- 4H-silicon carbide, O-P pair (O<sub>C</sub>–P<sub>Si</sub>), 4H crystal, complex on hexagonal (h) carbon and cubic (k) silicon sites, Q = +2, electron spin 1/2, roughly Cs geometry: DD-PBE0 on HSE06 geometries sum of C atomic spin populations 0.27 electrons, sum of O atomic spin populations 0.09 electrons, sum of P atomic spin populations 0.48 electrons, sum of Si atomic spin populations 0.16 electrons
- diamond cubic silicon (Fd-3m), C-N pair (C<sub>Si</sub>–N<sub>Si</sub>), q = 0, S = 1/2, approximately C_3v symmetry: r2SCAN on HSE06 geometries (remark: sensitive to the k-mesh) sum of C atomic spin populations 0.47 electrons, sum of N atomic spin populations 0.01 electrons, sum of Si atomic spin populations 0.53 electrons